With r²SCAN+rVV10, we obtain for Ca3(TeO3)2Br2 (C2/m, #12) a theoretical band gap Eg of 3.81 eV.